{"compound": "KSiBO4", "space_group": "P31c", "method": "DFT-r2SCAN", "energy of formation [eV per atom]": -2.72}